compound; symmetry; theory; result
RaSi₆N₈; Imm2; r2SCAN + SOC; "valence-band spin splitting Δv 1 meV; conduction-band spin splitting Δc 0.00 meV"
BaRhIn₅; P4/mmm; r²SCAN; "optical absorption per unit volume of a small spherical particle in water between 400 and 700 nm 19 μm²/μm³; optical absorption per unit volume of a small spherical particle in water between 700 and 1350 nm 3.8 μm²/μm³"
PaReAl₂; P2₁/m; r²SCAN; "real dielectric function ε1(633 nm) 7.4; ε2 at 633 nm 29"
C4H14F4N2O2V; P-1; r2SCAN+rVV10; "44 component of the elastic stiffness tensor in Voigt notation 13.9 GPa; 55 component of the elastic stiffness tensor in Voigt notation 16.6 GPa; 66 component of the elastic stiffness tensor in Voigt notation 12.6 GPa; 14 component of the elastic stiffness tensor in Voigt notation 1.2 GPa; 15 component of the elastic stiffness tensor in Voigt notation 10.4 GPa; 16 component of the elastic stiffness tensor in Voigt notation 1.3 GPa"
Ba₂MgAg₃; Fmmm; r²SCAN; "ħω_p 3.85 eV; RMS Fermi velocity 5.16 ×10⁵ m/s; λ × ρ0 19.0 ×10⁻¹⁶ Ω m²; ωp,min 2.97 eV; ωp,max 4.31 eV; resistivity–mean free path product along the best axis 15.7 ×10⁻¹⁶ Ω m²"
Rb₂EuCdBi₂; P4̄m2; r2SCAN+rVV10 shifted to the HSE06 gap; "index of refraction at 589 nm for light polarized perpendicular to the c-axis 3.39; refractive index at 589 nm for light polarized along c 3.38"
Mo₂CoRh₅; Amm2; r²SCAN; "shear elastic modulus 134 GPa; E 346 GPa; Poisson's ratio (μ) 0.29; crystallographic density Dx 11.6 g/cm³; bulk modulus 278 GPa; universal anisotropy index A^U 0.11"
KNaWCl₆; P3̄1c; r2SCAN+U+rVV10; magnetisation μ0M 0.092 T
Ba₂Rh₃Sn; R3̄m; r²SCAN; "Ba-site Vzz 5.34 ×10²¹ V/m²; Ba quadrupolar asymmetry parameter ηQ 0.00; magnitude of e²qQ/h at the Ba site 30.5 MHz; maximum barium nuclear quadrupole resonance (NQR) frequency 15.2 MHz; Rh-site Vzz -6.23 ×10²¹ V/m²; Rh quadrupolar asymmetry parameter ηQ 0.85"
CsTl₂(CO₃)₂; P1̄; r²SCAN; g(EF) 0.14 per eV per atom
HfIrIn; P6̄2m; r²SCAN; "5d orbital population per Hf atom (occupied states) 3.0; EF-referenced center of mass of the occupied Hf 5d partial DOS -2.66 eV; 5d orbital population per Ir atom (occupied states) 8.0; EF-referenced center of mass of the occupied Ir 5d partial DOS -2.94 eV; 5s orbital population per In atom (occupied states) 1.1; EF-referenced center of mass of the occupied In 5s partial DOS -6.65 eV"
Na₃Y₃PuSe₈; R3̄m; r2SCAN+rVV10; "distance between the nearest plutonium and selenium atoms 2.83 Å; distance between the nearest yttrium and selenium atoms 2.86 Å; distance between the nearest sodium and selenium atoms 2.99 Å"
Ca₂AgAl₆; C2/m; r²SCAN; g(EF) 0.33 per eV per atom
Rb₃Li₂F₅; I4/mmm; r2SCAN + SOC; "valence-band spin splitting Δv 0.00 meV; spin-splitting coefficient αVB 0.00 eV Å; conduction-band spin splitting Δc 0.00 meV; spin-splitting parameter α of the conduction band 0.00 eV Å"
HfTi₂C₂; R3̄m; r²SCAN; "ħω_p 3.26 eV; RMS Fermi velocity 3.21 ×10⁵ m/s; λ × ρ0 16.2 ×10⁻¹⁶ Ω m²; ωp,min 2.77 eV; ωp,max 3.48 eV; resistivity–mean free path product along the best axis 14.6 ×10⁻¹⁶ Ω m²"
Y5Sn3; P63/mcm; r²SCAN; "bare intraband plasma frequency ħω_p 1.66 eV; lowest-energy plasmon 13.58 eV; solar energy absorption of an opaque layer 52 %; T_vis of a 10 nm film 27 %; hyperbolic spectral bandwidth Δ(ħω) 0.00 eV; average interband dielectric loss factor ε″ over the 800–2500 nm band 19"
Na₃U₂TiS₆; C2/m; r²SCAN; "μ_U 2.32 μ_B; μ_Ti 1.25 μ_B"
TiRuB; Pbam; r²SCAN; "mean Ti Bader volume 8.6 Å³; mean Ru Bader volume 16.5 Å³; mean B Bader volume 9.2 Å³"
Sr₄CrMoO₈; C2/m; HSE06; "max. abs. magnetic moment per Cr atom (within atomic spheres) 2.35 μ_B; max. abs. magnetic moment per Mo atom (within atomic spheres) 0.48 μ_B"
Al₉CrO₁₂(BO₃)₂; P1; r2SCAN+U; "average Al Bader charge 2.59 e; average Cr Bader charge 1.90 e; average B Bader charge 2.43 e; average O Bader charge -1.67 e"
Dy₂O₂(CN₂); P3̄m1; r²SCAN; energy separation ΔE to the next valence band 0.00 eV
Sr₂RhPt₃Bi₄; P4̄m2; r2SCAN+rVV10; g(EF) 0.58 per eV per atom
LaMnInS₃; Pnma; r²SCAN; magnetization M 0.00 Bohr magnetons per atom
BaTeCl₆; C2/m; r2SCAN + SOC; "valence-band spin splitting Δv 0.00 meV; spin-splitting coefficient αVB 0.00 eV Å; conduction-band spin splitting Δc 0.00 meV; spin-splitting parameter α of the conduction band 0.00 eV Å"
C₄H₄O₄; Pc; r2SCAN+rVV10; "effective mass mn* for electrons 23° away from the a axis 2.3 m_0; electron mass 9° off the [101] direction 3.6 m_0; electron effective mass along b 5.5 m_0"
KVO2(SO4); P212121; r²SCAN; compression modulus 29 GPa
Cs2UO4; I4/mmm; r²SCAN; compression modulus 47 GPa
Cu₂ZnF₈; P2₁/c; r²SCAN; compression modulus 45 GPa
Sc₂Rh₄ZnIn; R3̄m; r²SCAN; formation energy -0.87 eV/atom
LaYGe; Cm; r²SCAN; formation energy -0.71 eV/atom
Ni4PdPt; F-43m; r²SCAN; total DOS at the Fermi energy calculated with SOC 1.40 per eV per atom
TlAc(SeO3)2; R-3; r²SCAN; energy separation ΔE to the next valence band 0.32 eV